Simulation summary

Q: What does PBEsol give for ScInGa2O6 (P-3m1)?
A: The hole mass (harmonic mean over directions) is 2.277 m_e, the shear modulus (Hill average) is 80.80 GPa, the Young's modulus (Hill average) is 212.8 GPa, the elastic constant C11 is 293.6 GPa and the elastic constant C12 is 154.7 GPa.

Q: What does PBEsol give for KLiTaNbO6 (R3) (remark: doubtful)?
A: The hole mass (harmonic mean over directions) is 2.199 m_e.

Task: estimate the rev-vdW-DF2 result for WMoO6 (Pm) (remark: doubtful).
Answer: hole mass (harmonic mean over directions) 1.774 m_e

Q: What does rSCAN give for Ru2GeSi (P2_1) (remark: doubtful: the gap is so narrow that the bands may be inverted)?
A: The hole mass (harmonic mean over directions) is 1.339 m_e.

Q: What does PBE+D3(BJ) give for Se (selenium) (P3_121)?
A: The hole mass (harmonic mean over directions) is 0.237 m_e and the highest zone-centre vibration of the computed cell is 223.9 cm⁻¹.
Measurements on Se (P3121) find a hole mass of 1.4 m_e (trigonal, density-of-states).

Q: What does TASK give for BiSc2SbSe2Te4 (Pm)?
A: The hole mass (harmonic mean over directions) is 0.393 m_e.

Task: estimate the LDA result for Mg2SnSiO6 (Cc) (remark: doubtful).
Answer: hole mass (harmonic mean over directions) 3.402 m_e

Q: What does r2SCAN give for GeSnSi4N8 (Pm) (remark: doubtful)?
A: The hole mass (harmonic mean over directions) is 1.570 m_e.

Q: What does rev-vdW-DF2 give for an ultrathin sheet of WS2 (tungsten disulfide) (P6_3/mmc) (3 layers)?
A: The hole mass (harmonic mean over directions) is 0.758 m_e.

Q: What does vdW-DF-C09 give for Ba4Zr2SnPbO12 (I4/mmm) (remark: doubtful)?
A: The hole mass (harmonic mean over directions) is 1.391 m_e.

Task: estimate the SCAN result for an ultrathin sheet of BiSbSTe2 (remark: doubtful).
Answer: hole mass (harmonic mean over directions) 0.428 m_e

Q: What does PBE+D3(BJ) give for In3GaTeSe3 (Cm)?
A: The hole mass (harmonic mean over directions) is 0.118 m_e.

Task: estimate the PBE+D3(BJ) result for Lu2AlGaO6 (R3).
Answer: hole mass (harmonic mean over directions) 2.400 m_e

Q: What does vdW-DF-cx give for an ultrathin sheet of Sc2Te3 (scandium(III) telluride) (R-3m) (1 layer)?
A: The hole mass (harmonic mean over directions) is 0.160 m_e.

Task: estimate the PBE result for BiSbAs2O10 (P-1).
Answer: hole mass (harmonic mean over directions) 2.495 m_e

Q: What does PBE give for ScIn2Al3N6 (Cm) (remark: doubtful)?
A: The hole mass (harmonic mean over directions) is 1.202 m_e.